Calculated properties

TASK run on V_C near the SiO2/4H-SiC(11-20) interface, on the 4H-SiC side, 5.3 Å from interface 1, site with 4 Si nearest neighbors (remark: one site in one model; a metastable level in HSE06; the same calculation in HSE06 missed its lab check) finished: E_t − E_v (0/-1), 4H-SiC = 2.64 eV, E_t − E_v (-1/-2), 4H-SiC = 2.48 eV